Relaxed structures from a DFT study of Ge on C's site at the 30° Shockley partial in C (Fd-3m)

They can include metastable forms and reference structures, such as a clean host or a free molecule. Learned potentials proposed many of the starting structures, and made any amorphous part.

The defect in the perfect supercell (C575Ge, charge -2), relaxed in r2SCAN:
576
Lattice="13.0796 -12.3316 0 13.0796 12.3316 0 0 0 10.0687" pbc="T T T"
C 13.08 -10.788 0.001
C 14.532 -10.278 0.001
C 10.173 -8.73 0.001
C 14.529 -8.737 0.001
C 11.626 -8.219 0
C 15.979 -8.227 0.001
C 7.266 -6.677 0
C 11.624 -6.679 0
C 15.975 -6.686 0.003
C 8.719 -6.164 0
C 13.075 -6.166 0.001
C 17.423 -6.176 0.006
C 8.719 -4.624 0
C 13.073 -4.625 0.001
C 17.399 -4.626 0.021
C 5.814 -4.11 0
C 10.171 -4.111 0
C 14.524 -4.112 0.002
C 18.833 -4.122 0.016
C 5.814 -2.569 0
C 10.172 -2.57 0
C 14.528 -2.57 0.001
C 18.881 -2.561 0
C 23.258 -2.562 0.008
C 2.908 -2.056 0
C 7.267 -2.056 0
C 11.625 -2.057 0
C 15.981 -2.055 0.001
C 20.336 -1.995 0.016
C 2.907 -0.515 0
C 7.267 -0.516 0
C 11.626 -0.517 0
C 15.983 -0.513 0.001
C 20.333 -0.474 0.021
C 24.711 -0.508 0.001
C 0.003 0.001 0.001
C 4.36 -0.003 0
C 8.72 -0.003 0
C 13.079 -0.002 0
C 17.436 0.004 0.001
C 21.802 0.018 0.005
C 4.358 1.537 0.001
C 8.72 1.537 0
C 13.081 1.539 0
C 17.438 1.546 0.001
C 21.8 1.553 0.003
C 5.812 2.05 0.001
C 10.176 2.048 0
C 14.534 2.054 0
C 18.89 2.064 0.002
C 23.255 2.063 0.001
C 5.808 3.588 0.001
C 10.178 3.587 0.002
C 14.535 3.595 0
C 18.892 3.602 0.001
C 7.265 4.103 0.002
C 11.631 4.104 0.001
C 15.988 4.111 0
C 20.346 4.115 0
C 7.261 5.642 0.008
C 11.635 5.645 0.003
C 15.989 5.652 0
C 8.746 6.125 0.04
C 13.087 6.162 0.001
C 17.441 6.167 0
C 13.089 7.705 0.002
C 17.442 7.708 0
C 10.22 8.209 0.041
C 14.539 8.22 0
C 14.536 9.762 0
C 11.632 10.279 0.002
C 8.829 7.629 0.181
C 12.353 -10.275 1.259
C 12.351 -8.734 1.259
C 16.709 -8.739 1.26
C 9.446 -8.218 1.259
C 13.803 -8.223 1.26
C 9.445 -6.678 1.259
C 13.801 -6.681 1.26
C 18.159 -6.686 1.261
C 6.54 -6.164 1.259
C 10.897 -6.165 1.259
C 15.251 -6.169 1.261
C 6.54 -4.624 1.259
C 10.897 -4.624 1.259
C 15.244 -4.626 1.265
C 19.614 -4.633 1.264
C 7.993 -4.111 1.259
C 12.348 -4.112 1.259
C 16.689 -4.113 1.268
C 21.089 -4.123 1.31
C 3.635 -2.569 1.259
C 7.993 -2.57 1.259
C 12.35 -2.571 1.259
C 16.705 -2.568 1.261
C 21.078 -2.562 1.264
C 5.088 -2.056 1.259
C 9.446 -2.057 1.258
C 13.803 -2.056 1.259
C 18.161 -2.052 1.26
C 22.531 -2.05 1.262
C 0.73 -0.513 1.259
C 5.087 -0.516 1.259
C 9.446 -0.517 1.258
C 13.805 -0.515 1.259
C 18.162 -0.507 1.261
C 22.528 -0.506 1.261
C 2.181 -0.001 1.259
C 6.54 -0.003 1.259
C 10.9 -0.004 1.258
C 15.258 0 1.259
C 19.613 0.024 1.268
C 23.982 0.004 1.26
C 2.179 1.54 1.259
C 6.539 1.537 1.259
C 10.902 1.535 1.259
C 15.26 1.541 1.259
C 23.98 1.545 1.259
C 19.615 1.556 1.265
C 7.993 2.049 1.26
C 3.632 2.052 1.259
C 12.355 2.051 1.259
C 16.712 2.057 1.259
C 21.072 2.064 1.261
C 7.995 3.588 1.262
C 12.357 3.591 1.259
C 16.714 3.598 1.259
C 21.072 3.602 1.26
C 5.083 4.105 1.26
C 9.456 4.088 1.27
C 13.81 4.108 1.259
C 18.166 4.114 1.259
C 9.462 5.613 1.278
C 13.812 5.649 1.26
C 18.167 5.654 1.259
C 6.536 6.158 1.263
C 10.915 6.154 1.267
C 15.264 6.165 1.259
C 10.942 7.705 1.278
C 15.266 7.707 1.259
C 12.377 8.218 1.271
C 16.716 8.221 1.259
C 12.361 9.763 1.262
C 13.811 10.277 1.26
C 13.08 -10.79 2.518
C 14.532 -10.277 2.518
C 10.172 -8.733 2.518
C 14.531 -8.736 2.518
C 11.624 -8.22 2.518
C 15.983 -8.224 2.518
C 7.266 -6.677 2.518
C 11.623 -6.68 2.518
C 15.981 -6.682 2.518
C 8.719 -6.164 2.517
C 13.075 -6.167 2.518
C 17.434 -6.169 2.519
C 8.718 -4.624 2.517
C 13.073 -4.625 2.519
C 17.431 -4.626 2.52
C 5.815 -4.11 2.517
C 10.171 -4.111 2.517
C 14.523 -4.112 2.52
C 18.888 -4.113 2.519
C 5.814 -2.57 2.517
C 10.172 -2.57 2.517
C 14.528 -2.57 2.518
C 18.892 -2.569 2.517
C 23.259 -2.568 2.52
C 2.91 -2.055 2.518
C 7.267 -2.057 2.517
C 11.625 -2.057 2.517
C 15.982 -2.054 2.519
C 20.346 -2.051 2.518
C 2.908 -0.514 2.518
C 7.267 -0.517 2.517
C 11.626 -0.518 2.517
C 15.983 -0.513 2.518
C 20.344 -0.506 2.519
C 24.708 -0.512 2.518
C 0.002 0.001 2.518
C 4.361 -0.002 2.518
C 8.72 -0.004 2.517
C 13.079 -0.002 2.517
C 17.436 0.003 2.519
C 21.8 0.005 2.518
C 4.36 1.539 2.518
C 8.721 1.535 2.518
C 13.081 1.538 2.517
C 17.438 1.545 2.518
C 21.799 1.547 2.518
C 10.177 2.044 2.52
C 5.813 2.051 2.518
C 14.534 2.054 2.517
C 18.89 2.065 2.52
C 23.252 2.058 2.518
C 5.812 3.592 2.518
C 10.18 3.58 2.522
C 14.536 3.595 2.517
C 18.891 3.603 2.519
C 7.267 4.104 2.519
C 11.633 4.102 2.52
C 15.988 4.111 2.517
C 20.345 4.115 2.518
C 7.267 5.645 2.521
C 11.637 5.644 2.521
C 15.99 5.652 2.517
C 8.724 6.153 2.526
C 13.09 6.162 2.52
C 17.442 6.167 2.517
C 8.722 7.705 2.548
C 13.097 7.706 2.522
C 17.443 7.708 2.517
C 10.186 8.22 2.526
C 14.544 8.22 2.52
C 14.538 9.762 2.518
C 11.632 10.277 2.518
C 12.353 -10.276 3.776
C 12.351 -8.735 3.776
C 16.711 -8.737 3.776
C 9.445 -8.219 3.776
C 13.804 -8.222 3.776
C 9.445 -6.678 3.776
C 13.802 -6.681 3.776
C 18.163 -6.683 3.776
C 6.54 -6.164 3.776
C 10.897 -6.166 3.776
C 15.255 -6.168 3.776
C 6.541 -4.623 3.776
C 10.896 -4.625 3.776
C 15.252 -4.626 3.776
C 19.617 -4.627 3.776
C 7.993 -4.111 3.776
C 12.347 -4.112 3.776
C 16.707 -4.112 3.776
C 21.077 -4.115 3.776
C 3.637 -2.569 3.776
C 7.993 -2.57 3.776
C 12.35 -2.57 3.776
C 16.709 -2.569 3.776
C 21.074 -2.567 3.776
C 5.088 -2.056 3.776
C 9.446 -2.057 3.776
C 13.803 -2.056 3.776
C 18.165 -2.055 3.776
C 22.529 -2.053 3.775
C 0.729 -0.513 3.776
C 5.088 -0.515 3.776
C 9.447 -0.518 3.776
C 13.805 -0.515 3.776
C 18.164 -0.512 3.776
C 22.527 -0.51 3.775
C 2.182 0 3.776
C 6.54 -0.003 3.776
C 10.901 -0.006 3.776
C 15.258 0 3.776
C 19.618 0.005 3.776
C 23.981 0.002 3.776
C 2.18 1.541 3.776
C 6.54 1.538 3.776
C 10.903 1.531 3.776
C 15.259 1.541 3.776
C 19.617 1.548 3.776
C 23.979 1.544 3.776
C 7.994 2.049 3.776
C 12.356 2.049 3.776
C 3.633 2.053 3.776
C 16.712 2.057 3.776
C 21.072 2.06 3.776
C 7.995 3.589 3.776
C 12.359 3.59 3.776
C 16.713 3.599 3.776
C 21.072 3.601 3.776
C 5.085 4.107 3.776
C 9.452 4.098 3.776
C 13.811 4.107 3.776
C 18.166 4.115 3.776
C 9.452 5.64 3.776
C 13.815 5.648 3.776
C 18.167 5.655 3.776
C 6.538 6.161 3.776
C 10.908 6.159 3.776
C 15.266 6.164 3.776
C 10.912 7.705 3.776
C 15.27 7.707 3.776
C 12.366 8.219 3.776
C 16.719 8.221 3.776
C 12.36 9.763 3.776
C 13.811 10.277 3.776
C 13.08 -10.789 5.034
C 14.532 -10.277 5.034
C 10.172 -8.733 5.034
C 14.531 -8.736 5.034
C 11.624 -8.22 5.034
C 15.983 -8.223 5.034
C 7.266 -6.677 5.034
C 11.623 -6.679 5.034
C 15.981 -6.682 5.034
C 8.719 -6.164 5.034
C 13.075 -6.167 5.034
C 17.434 -6.169 5.033
C 8.719 -4.624 5.034
C 13.073 -4.625 5.033
C 17.431 -4.626 5.033
C 5.815 -4.11 5.035
C 10.171 -4.111 5.034
C 14.523 -4.112 5.032
C 18.888 -4.113 5.033
C 5.814 -2.57 5.035
C 10.172 -2.57 5.034
C 14.528 -2.57 5.033
C 18.891 -2.569 5.035
C 23.259 -2.568 5.031
C 2.91 -2.055 5.034
C 7.267 -2.057 5.035
C 11.625 -2.057 5.034
C 15.982 -2.054 5.033
C 20.346 -2.051 5.033
C 2.908 -0.514 5.034
C 7.267 -0.516 5.034
C 11.626 -0.518 5.035
C 15.983 -0.513 5.033
C 20.345 -0.506 5.032
C 24.709 -0.512 5.034
C 0.002 0.001 5.034
C 4.361 -0.002 5.034
C 8.72 -0.004 5.034
C 13.079 -0.003 5.034
C 17.436 0.003 5.033
C 21.799 0.005 5.033
C 4.36 1.539 5.034
C 8.721 1.535 5.034
C 13.081 1.538 5.035
C 17.438 1.545 5.033
C 21.799 1.546 5.033
C 10.177 2.044 5.032
C 5.813 2.051 5.034
C 14.534 2.054 5.035
C 18.89 2.064 5.032
C 23.253 2.058 5.034
C 5.812 3.592 5.034
C 10.18 3.58 5.03
C 14.536 3.594 5.035
C 18.891 3.603 5.033
C 7.267 4.104 5.033
C 11.633 4.102 5.032
C 15.988 4.111 5.035
C 20.345 4.115 5.034
C 7.267 5.645 5.032
C 11.637 5.644 5.031
C 15.99 5.652 5.035
C 8.725 6.153 5.026
C 13.089 6.162 5.032
C 17.442 6.167 5.035
C 8.723 7.705 5.004
C 13.097 7.705 5.03
C 17.443 7.708 5.035
C 10.186 8.22 5.026
C 14.544 8.22 5.032
C 14.539 9.762 5.034
C 11.632 10.278 5.033
C 21.089 -4.123 6.242
C 12.353 -10.275 6.292
C 12.351 -8.734 6.292
C 16.71 -8.739 6.293
C 9.446 -8.217 6.292
C 13.803 -8.222 6.292
C 9.445 -6.678 6.293
C 13.801 -6.681 6.292
C 18.159 -6.685 6.291
C 6.54 -6.164 6.293
C 10.898 -6.165 6.293
C 15.251 -6.168 6.291
C 6.541 -4.623 6.293
C 10.897 -4.624 6.293
C 15.244 -4.626 6.287
C 19.614 -4.633 6.288
C 7.993 -4.11 6.293
C 12.348 -4.111 6.292
C 16.688 -4.113 6.284
C 3.635 -2.569 6.293
C 7.993 -2.57 6.293
C 12.35 -2.571 6.293
C 16.704 -2.568 6.29
C 21.078 -2.562 6.287
C 5.088 -2.056 6.293
C 9.446 -2.057 6.293
C 13.803 -2.056 6.293
C 18.16 -2.052 6.292
C 22.531 -2.05 6.289
C 0.73 -0.513 6.292
C 5.087 -0.516 6.293
C 9.447 -0.517 6.293
C 13.805 -0.515 6.293
C 18.162 -0.507 6.29
C 22.528 -0.506 6.29
C 2.181 -0.001 6.293
C 6.54 -0.003 6.293
C 10.9 -0.004 6.293
C 15.258 0 6.293
C 19.613 0.023 6.284
C 23.982 0.004 6.292
C 2.18 1.54 6.293
C 6.54 1.537 6.293
C 10.902 1.535 6.293
C 15.259 1.541 6.293
C 23.98 1.546 6.292
C 19.615 1.556 6.287
C 7.993 2.049 6.292
C 3.632 2.053 6.293
C 12.355 2.051 6.293
C 16.712 2.057 6.293
C 21.072 2.064 6.291
C 7.995 3.587 6.29
C 12.357 3.591 6.292
C 16.713 3.598 6.293
C 21.072 3.603 6.292
C 5.083 4.105 6.292
C 9.456 4.088 6.281
C 13.81 4.107 6.293
C 18.166 4.114 6.293
C 9.462 5.612 6.274
C 13.812 5.649 6.293
C 18.167 5.654 6.293
C 6.536 6.158 6.289
C 10.915 6.154 6.285
C 15.264 6.165 6.293
C 10.941 7.705 6.274
C 15.265 7.707 6.293
C 12.377 8.218 6.282
C 16.717 8.221 6.293
C 12.361 9.763 6.29
C 13.811 10.277 6.292
C 8.829 7.629 7.37
C 15.975 -6.685 7.549
C 17.423 -6.176 7.547
C 17.398 -4.626 7.531
C 18.832 -4.123 7.536
C 23.259 -2.562 7.544
C 20.336 -1.996 7.536
C 20.333 -0.475 7.531
C 21.803 0.018 7.546
C 21.801 1.553 7.549
C 18.89 2.064 7.55
C 10.178 3.587 7.55
C 7.265 4.103 7.55
C 7.261 5.643 7.544
C 11.635 5.645 7.549
C 8.746 6.125 7.511
C 13.089 7.705 7.55
C 10.219 8.209 7.512
C 11.632 10.279 7.549
C 13.08 -10.788 7.551
C 14.532 -10.278 7.551
C 10.173 -8.73 7.551
C 14.529 -8.737 7.551
C 11.626 -8.219 7.551
C 15.98 -8.227 7.551
C 7.266 -6.677 7.551
C 11.624 -6.679 7.551
C 8.719 -6.164 7.551
C 13.076 -6.166 7.551
C 8.719 -4.624 7.552
C 13.073 -4.625 7.551
C 5.814 -4.11 7.552
C 10.171 -4.111 7.551
C 14.523 -4.112 7.55
C 5.814 -2.569 7.552
C 10.172 -2.57 7.552
C 14.528 -2.57 7.551
C 18.881 -2.562 7.552
C 2.909 -2.056 7.552
C 7.267 -2.056 7.552
C 11.625 -2.057 7.552
C 15.98 -2.055 7.551
C 2.907 -0.515 7.551
C 7.267 -0.516 7.552
C 11.626 -0.517 7.552
C 15.983 -0.513 7.551
C 24.711 -0.508 7.55
C 0.003 0.002 7.551
C 4.36 -0.003 7.551
C 8.72 -0.003 7.552
C 13.079 -0.002 7.551
C 17.436 0.004 7.551
C 4.358 1.537 7.551
C 8.72 1.537 7.552
C 13.081 1.538 7.551
C 17.438 1.545 7.551
C 5.812 2.05 7.551
C 10.176 2.048 7.552
C 14.534 2.054 7.551
C 23.255 2.063 7.551
C 5.809 3.588 7.551
C 14.535 3.595 7.551
C 18.892 3.602 7.551
C 11.631 4.104 7.551
C 15.988 4.111 7.552
C 20.346 4.115 7.551
C 15.989 5.652 7.552
C 13.087 6.162 7.551
C 17.441 6.167 7.552
C 17.442 7.708 7.552
C 14.539 8.22 7.552
C 14.536 9.762 7.552
C 12.356 -10.27 8.81
C 12.354 -8.731 8.81
C 16.703 -8.748 8.81
C 9.446 -8.217 8.81
C 13.804 -8.221 8.81
C 9.445 -6.678 8.81
C 13.802 -6.68 8.81
C 18.138 -6.717 8.811
C 6.54 -6.164 8.81
C 10.898 -6.165 8.81
C 15.252 -6.168 8.81
C 19.569 -6.206 8.81
C 19.403 -4.702 8.81
C 6.54 -4.623 8.81
C 10.897 -4.624 8.81
C 15.247 -4.625 8.81
C 7.993 -4.111 8.81
C 12.349 -4.111 8.81
C 16.692 -4.111 8.81
Ge 21.071 -4.11 8.81
C 3.635 -2.569 8.81
C 7.993 -2.57 8.81
C 12.35 -2.57 8.81
C 16.704 -2.568 8.81
C 21.073 -2.34 8.81
C 5.088 -2.056 8.81
C 9.446 -2.057 8.81
C 13.803 -2.056 8.81
C 18.158 -2.05 8.81
C 22.546 -1.995 8.81
C 0.728 -0.514 8.81
C 5.087 -0.515 8.81
C 9.447 -0.516 8.81
C 13.805 -0.515 8.81
C 18.161 -0.506 8.81
C 22.551 -0.475 8.81
C 2.18 -0.002 8.81
C 6.54 -0.002 8.81
C 10.9 -0.004 8.81
C 15.258 0 8.81
C 19.612 0.019 8.81
C 23.992 0.022 8.81
C 2.177 1.537 8.81
C 6.539 1.538 8.81
C 10.902 1.536 8.81
C 15.26 1.541 8.81
C 19.616 1.553 8.81
C 23.987 1.555 8.81
C 3.628 2.047 8.81
C 7.993 2.052 8.81
C 12.355 2.051 8.81
C 16.712 2.057 8.81
C 21.072 2.063 8.81
C 7.994 3.593 8.81
C 12.357 3.592 8.81
C 16.713 3.598 8.81
C 21.072 3.602 8.81
C 5.069 4.09 8.81
C 9.451 4.102 8.81
C 13.809 4.108 8.81
C 18.166 4.114 8.81
C 9.459 5.642 8.81
C 13.812 5.65 8.81
C 18.167 5.654 8.81
C 10.909 6.158 8.81
C 15.263 6.165 8.81
C 10.913 7.698 8.811
C 15.265 7.707 8.81
C 12.361 8.218 8.81
C 16.716 8.221 8.81
C 12.356 9.762 8.81
C 13.808 10.276 8.81
